DFT results

SevenNet-0 (machine-learned potential) gives the neutral V_Mo defect (site 1 of 2) in Mo3CrN4 [P-6m2, hexagonal] (32-site supercell, all Δμ = 0 relative to the elemental phases) a ΔEf of 1.29 eV.

GGA-PBEsol predicts that a (0 1 0) slab of PdSeS [P2_1/c, monoclinic] (film 8.6 angstroms in thickness) has an electron affinity of 4.77 eV.